{"compound": "orthorhombic Bi1 In4 P3", "space_group": "Amm2, orthorhombic", "method": "r2SCAN+rVV10, harmonic", "lowest optical phonon at Γ (negative if imaginary) by r2SCAN [cm⁻¹]": 19, "highest phonon at Γ without the LO shift by r2SCAN [cm⁻¹]": 306, "lowest phonon among the waves that double the cell (negative if imaginary) by r2SCAN [cm⁻¹]": 19, "most imaginary phonon (negative, or 0 if there is none) by r2SCAN [cm⁻¹]": 0, "top of the phonon spectrum by r2SCAN [cm⁻¹]": 322, "mean phonon frequency by r2SCAN [cm⁻¹]": 171}